optB88-vdW//r²SCAN+rVV10 gives an inhibitor layer of acetic acid (bound by AcOH + NH2* → C2H3O2* + NH3) on amorphous Si3N4 film surface with NH2 and NH site densities of 4.3 and 4.3 nm⁻², respectively (1.16 nm² periodic slab model) (remark: r2SCAN+rVV10 missed its lab check on layers' densities and losses; one patch of a glass that a learned potential made; the slab has a lower form) a saturation coverage, until sites run out or further molecules gain over 0.6 eV less than the first of 4.3 molecules per nm². RPBE//r²SCAN+rVV10 gives an inhibitor layer of dichlorodimethylsilane (bound by SiMe2Cl2 → SiC2H5Cl2* + ½ H2) on clean Ru(0001) surface (1.57 nm² periodic slab model) (remark: r2SCAN+rVV10 missed its lab check on layers' densities and losses; a denser layer of further products may form; a molecule has in effect broken) a saturation coverage, until sites run out or further molecules gain over 0.6 eV less than the first of 2.5 molecules per nm². r²SCAN+rVV10 gives an inhibitor layer of phenol (bound by phenol → C6H5O* + ½ H2) on bare Mo(110) (1.54 nm² cell) (remark: this method missed its lab check on layers' densities and losses) a saturation coverage, until sites run out or further molecules gain over 2.0 eV less than the first of 2.6 molecules per nm². optB88-vdW//r²SCAN+rVV10 gives an inhibitor layer of (dimethylamino)dimethyl(3,3,3-trifluoropropyl)silane (bound by SiMe2(C2H4CF3)(NMe2) + H* → SiC5H10F3* + C2H7N) on a-SiO2 with an OH site density of 4.1 sites/nm² (1.45 nm² periodic slab model) (remark: r2SCAN+rVV10 missed its lab check on layers' densities and losses; one patch of a glass that a learned potential made; the slab has a lower form) a saturation coverage, until sites run out or further molecules gain over 0.5 eV less than the first of 2.1 molecules per nm². optB88-vdW//r²SCAN+rVV10 gives an inhibitor layer of butylphosphonic acid (bound by BuPO3H2 → PC4H10O3* + ½ H2) on bare W(110) (1.48 nm² cell) (remark: r2SCAN+rVV10 missed its lab check on layers' densities and losses; its electronic state is in doubt) a saturation coverage, until sites run out or further molecules gain over 2.0 eV less than the first of 5.4 molecules per nm². r²SCAN+rVV10 gives an inhibitor layer of imidazole (bound by imidazole → C3H3N2* + ½ H2) on clean Cu(111) surface (1.48 nm² periodic slab model) (remark: this method missed its lab check on layers' densities and losses) a saturation coverage, until sites run out or further molecules gain over 0.5 eV less than the first of 6.1 molecules per nm². r²SCAN+rVV10 predicts that an inhibitor layer of (dimethylamino)trimethylsilane (bound by SiMe3(NMe2) + H* → SiC3H9* + C2H7N) on OH- and H-passivated Si(100)-(2×1) with one of each on every dimer and the OH groups lined up on a single side of the row (1.18 nm² periodic slab model) (remark: this method missed its lab check on layers' densities and losses) has a saturation coverage, until sites run out or further molecules gain over 0.5 eV less than the first of 3.4 molecules per nm². rev-vdW-DF2//r²SCAN+rVV10 predicts that an inhibitor layer of pyridine (bound by pyridine → pyridine*) on a-HfO2 with an OH site density of 6.7 sites/nm² (1.19 nm² periodic slab model) (remark: r2SCAN+rVV10 missed its lab check on layers' densities and losses; one more molecule would fit; one patch of a glass that a learned potential made; this layer may not form) has a saturation coverage, until sites run out or further molecules gain over 0.5 eV less than the first of 1.7 molecules per nm². r²SCAN+rVV10 gives an inhibitor layer of pivalic acid (bound by tBuCOOH + OH* → C5H9O2* + H2O) on a-Al2O3 with an OH site density of 7.2 sites/nm² (1.11 nm² periodic slab model) (remark: this method missed its lab check on layers' densities and losses; one patch of a glass that a learned potential made; the slab has a lower form) a saturation coverage, until sites run out or further molecules gain over 1.0 eV less than the first of 3.6 molecules per nm². r²SCAN+rVV10 gives an inhibitor layer of 3-hexyne (bound by hexyne + H* → C6H11*) on hydroxylated m-ZrO2(-111) with 4.5 bridging OH/nm² (1.33 nm² periodic slab model) (remark: this method missed its lab check on layers' densities and losses; sensitive to the site; this layer may not form) a saturation coverage, until sites run out or further molecules gain over 0.5 eV less than the first of 3.0 molecules per nm². RPBE//r²SCAN+rVV10 gives an inhibitor layer of 3-hexyne (bound by hexyne → C6H9* + ½ H2) on bare TiN(100) (1.78 nm² cell) (remark: r2SCAN+rVV10 missed its lab check on layers' densities and losses; its electronic state is in doubt) a saturation coverage, until sites run out or further molecules gain over 0.5 eV less than the first of 2.2 molecules per nm². optB88-vdW//r²SCAN+rVV10 predicts that an inhibitor layer of ethanol (bound by EtOH → C2H5O* + ½ H2) on clean Pt(111) surface (1.67 nm² periodic slab model) (remark: r2SCAN+rVV10 missed its lab check on layers' densities and losses) has a saturation coverage, until sites run out or further molecules gain over 0.5 eV less than the first of 4.2 molecules per nm².